{"compound": "(101) face of alpha-cristobalite SiO2 carrying 4.9 hydroxyls per square nanometre as single silanols", "system": "Sb atom (in C8H23OSb2Si2; bonded to O and Sb, and to O of the surface) of the adsorbed product of the step O-Sb(OEt)2* + Sb(SiMe3)3 → O-Sb(OEt)(Sb(SiMe3)2)* + SiMe3(OEt) (earlier: Sb(OEt)3 binds at O-H and loses OEt as EtOH), adsorbate coverage of 0.61 per nm²", "method": "r2SCAN ΔSCF on r2SCAN+rVV10 geometries", "remark": "not checked against measurements; the product may have lower forms", "initial-state part of the Sb 3d5/2 shift (relative to Sb bonded to 3 O in gaseous Sb(OEt)3) [eV]": 0.85}